Simulation summary

LAK on r²SCAN geometries predicts that an O atom (bonded to 1 In, 1 Ga and 1 Zn at 1.82 to 2.05 Å) in amorphous InGaZnO4 with a low mass density of 5.53 g cm⁻³ (defect-free, quenched sample 2) (remark: such values missed their lab check; a learned potential made the glass) has a quadrupole coupling C_Q of ¹⁷O of 4.22 MHz.